DFT results

Formula, Space group, Case, Method, Remark, Result
Fe5Ni3B4, Amm2, "neutral vacancy on the Fe sublattice (VFe) (site 4 of 4), 36-atom supercell", r2SCAN, -, mean outward shift of the defect site's first shell of neighbours -0.046 Å; largest shift of a host atom 0.173 Å
Ti2RhCo5, I4/mmm, "neutral vacancy on the Rh sublattice (VRh), 32-atom supercell", r2SCAN, -, mean outward shift of the defect site's first shell of neighbours -0.072 Å; largest shift of a host atom 0.105 Å
Pt2NiCu9, Cmmm, "neutral vacancy on the Cu sublattice (VCu) (site 3 of 4), 24-atom supercell", r2SCAN, -, mean outward shift of the defect site's first shell of neighbours -0.021 Å; largest shift of a host atom 0.066 Å
TiSnSSe3, -, "neutral S vacancy (3-fold site) in a sheet, 36-atom cell", r2SCAN, doubtful: the result may have an error that comes from the set-up or the analysis, mean outward shift of the defect site's first shell of neighbours 0.491 Å
La2CuZn4Ga3, P-4m2, "neutral Ga vacancy (4-fold site), 30-atom cell", r2SCAN, -, mean outward shift of the defect site's first shell of neighbours -0.213 Å; largest shift of a host atom 0.297 Å
Ga4Al2As3Sb3, P3m1, "neutral Ga-on-As antisite (site 3 of 3), 36-atom cell", r2SCAN, -, mean outward shift of the defect site's first shell of neighbours -0.022 Å; largest shift of a host atom 0.089 Å
MgZr3N, Pmmm, "neutral vacancy on the Zr sublattice (VZr) (site 2 of 2), 30-atom supercell", r2SCAN, -, mean outward shift of the defect site's first shell of neighbours 0.080 Å; largest shift of a host atom 0.090 Å
WMo3Se7Te, Pm, "neutral antisite Se on the Mo sublattice (SeMo) (next to 4 Se and 2 Te), 24-atom supercell", r2SCAN+rVV10, -, mean outward shift of the defect site's first shell of neighbours 0.211 Å; largest shift of a host atom 0.608 Å
In6P3AsSb2, Pm, "neutral P vacancy (site 3 of 3), 24-atom cell", r2SCAN, -, mean outward shift of the defect site's first shell of neighbours -0.119 Å; largest shift of a host atom 0.697 Å
Ba2Au2Al6Si3, I4mm, "neutral vacancy on the Al sublattice (VAl) (4-fold site), 26-atom supercell", r2SCAN, -, mean outward shift of the defect site's first shell of neighbours 0.074 Å; largest shift of a host atom 0.094 Å
ZrBr2I2, P-1, "neutral vacancy on the Br sublattice (VBr), 30-atom supercell", r2SCAN+D3(BJ), -, mean outward shift of the defect site's first shell of neighbours 0.699 Å; largest shift of a host atom 0.734 Å
Zr4TaN4, I4/m, "neutral vacancy on the Zr sublattice (VZr), 36-atom supercell", r2SCAN, -, mean outward shift of the defect site's first shell of neighbours 0.064 Å; largest shift of a host atom 0.107 Å